| Crystal | Symmetry | Theory | Result |
|---|---|---|---|
| tetragonal tin silicide (SnSi5) | I-4m2, #119 | GFN1-xTB (tight binding) | Voigt–Reuss–Hill shear modulus 36.87 GPa; VRH-averaged elastic modulus E 96.04 GPa; elastic stiffness constant C11 138.9 GPa; elastic stiffness constant C12 39.85 GPa; elastic stiffness constant C13 62.94 GPa; elastic stiffness constant C33 120.2 GPa |
| orthorhombic AlGa3P2N2 | Cmm2, #35 | PET-OMAD-S (machine-learned potential) | Voigt–Reuss–Hill shear modulus 61.26 GPa; VRH-averaged elastic modulus E 156.4 GPa; Poisson's ratio (Hill) 0.276; empirical Vickers hardness estimate 9.251 GPa; longitudinal wave speed cL in a polycrystal 6.674 km s⁻¹; transverse elastic wave velocity in the polycrystal 3.710 km s⁻¹ |
| monoclinic strontium calcium aluminum arsenide (SrCa2Al2As4) | C2/m, #12 | PET-OMat-S (machine-learned potential) | Voigt–Reuss–Hill shear modulus 23.08 GPa; VRH-averaged elastic modulus E 56.83 GPa; Poisson's ratio (Hill) 0.231; longitudinal wave speed cL in a polycrystal 4.302 km s⁻¹; transverse elastic wave velocity in the polycrystal 2.544 km s⁻¹; Debye temperature from elastic constants 279.7 K |
| trigonal W2Si3C5 | P3m1, #156 | MACE-MPA-0 (machine-learned potential) | Voigt–Reuss–Hill shear modulus 102.5 GPa; VRH-averaged elastic modulus E 260.1 GPa; elastic stiffness constant C11 328.6 GPa; elastic stiffness constant C12 91.81 GPa; elastic stiffness constant C13 120.3 GPa; elastic stiffness constant C33 375.8 GPa |
| monoclinic Rh2Mn2Ca2AsP3 | C2, #5 | PET-OMat-S (machine-learned potential) | Voigt–Reuss–Hill shear modulus 58.54 GPa; VRH-averaged elastic modulus E 140.1 GPa; frequency of the highest optical mode at Γ in the computed cell 396.5 cm-1; enthalpy of mixing ΔH_mix from the I-4m2 end members CaMnRhP2 and CaMnRhAs2 3.925 meV atom⁻¹; Poisson's ratio (Hill) 0.197; longitudinal wave speed cL in a polycrystal 5.175 km s⁻¹ |
| half-Heusler BiRhTi | - | PET-OMat-S (machine-learned potential) | Voigt–Reuss–Hill shear modulus 34.68 GPa; VRH-averaged elastic modulus E 94.67 GPa; elastic stiffness constant C11 164.2 GPa; elastic stiffness constant C12 92.99 GPa; elastic stiffness constant C44 34.09 GPa; Poisson's ratio (Hill) 0.365 |
| tetragonal K2RbCsOI2 | I4mm, #107 | PBEsol | Voigt–Reuss–Hill shear modulus 5.57 GPa; VRH-averaged elastic modulus E 14.66 GPa; elastic stiffness constant C11 28.39 GPa; elastic stiffness constant C12 10.58 GPa; elastic stiffness constant C13 5.10 GPa |
| tetragonal zinc aluminum tin nitride (ZnAl2SnN4) | I-42m, #121 | PET-MAD-S 1.6 (machine-learned potential) | Voigt–Reuss–Hill shear modulus 99.93 GPa; VRH-averaged elastic modulus E 252.2 GPa; elastic stiffness constant C11 247.3 GPa; elastic stiffness constant C12 138.5 GPa; elastic stiffness constant C13 139.6 GPa; elastic stiffness constant C33 261.1 GPa |
| Y3MoO6 | R-3 | CHGNet 0.3.0 (machine-learned potential) | Voigt–Reuss–Hill shear modulus 35.82 GPa; VRH-averaged elastic modulus E 97.00 GPa; elastic stiffness constant C11 167.6 GPa; elastic stiffness constant C12 79.70 GPa; elastic stiffness constant C13 92.83 GPa; elastic stiffness constant C33 134.1 GPa |
| orthorhombic magnesium cadmium zinc telluride (MgCd2ZnTe4) | Pmm2, #25 | PET-MAD-S 1.6 (machine-learned potential) | Voigt–Reuss–Hill shear modulus 15.18 GPa; VRH-averaged elastic modulus E 40.37 GPa; frequency of the highest optical mode at Γ in the computed cell 255.5 cm-1; enthalpy of mixing ΔH_mix from the Pmm2 end members Cd3ZnTe4 and Mg3ZnTe4 -3.761 meV atom⁻¹; Poisson's ratio (Hill) 0.329; longitudinal wave speed cL in a polycrystal 3.393 km s⁻¹ |
| tetragonal platinum indium germanide (Pt6InGe) | I-42m, #121 | MACE-MPA-0 (machine-learned potential) | Voigt–Reuss–Hill shear modulus 21.19 GPa; VRH-averaged elastic modulus E 61.33 GPa; elastic stiffness constant C11 275.2 GPa; elastic stiffness constant C12 140.2 GPa; elastic stiffness constant C13 172.8 GPa; elastic stiffness constant C33 225.9 GPa |
| hexagonal Nb-Ru-Mo compound NbRu4Mo | P-6m2, #187 | PBEsol | Voigt–Reuss–Hill shear modulus 121.6 GPa; VRH-averaged elastic modulus E 320.2 GPa; Drude plasma energy ħω_p averaged over directions 4.417 eV; Drude plasma frequency for light polarized in the basal plane 3.833 eV; c-axis Drude plasma frequency 5.399 eV; ρ × λ (directional average) 13.95 10⁻¹⁶ Ω m² |
| tetragonal ordered Mg0.8Hg0.2O | I4/m, #87 | PET-MAD-S 1.6 (machine-learned potential) | Voigt–Reuss–Hill shear modulus 85.72 GPa; VRH-averaged elastic modulus E 215.1 GPa; elastic stiffness constant C11 234.5 GPa; elastic stiffness constant C12 91.68 GPa; elastic stiffness constant C13 103.5 GPa; elastic stiffness constant C33 250.0 GPa |
| Ti4CoIrAl4 | P-1 | SevenNet-l3i5 (machine-learned potential) | Voigt–Reuss–Hill shear modulus 39.47 GPa; VRH-averaged elastic modulus E 108.3 GPa; frequency of the highest optical mode at Γ in the computed cell 402.6 cm-1; enthalpy of mixing ΔH_mix from the C2/m end members Ti2CoAl2 and Ti2IrAl2 6.317 meV atom⁻¹; Poisson's ratio (Hill) 0.372; longitudinal wave speed cL in a polycrystal 5.619 km s⁻¹ |
| trigonal Al2In4As3P3 | P3m1, #156 | PET-OMat-S (machine-learned potential) | Voigt–Reuss–Hill shear modulus 31.49 GPa; VRH-averaged elastic modulus E 80.07 GPa; elastic stiffness constant C11 102.1 GPa; elastic stiffness constant C12 41.00 GPa; elastic stiffness constant C13 29.52 GPa; elastic stiffness constant C33 121.2 GPa |
| monoclinic Mg3RbKGeP4 | P2, #3 | PBEsol | Voigt–Reuss–Hill shear modulus 15.07 GPa; VRH-averaged elastic modulus E 37.90 GPa; frequency of the highest optical mode at Γ in the computed cell 373.8 cm-1; enthalpy of mixing ΔH_mix from the C222 end members Rb2Mg3GeP4 and K2Mg3GeP4 0.316 meV atom⁻¹; Poisson's ratio (Hill) 0.257; longitudinal wave speed cL in a polycrystal 4.164 km s⁻¹ |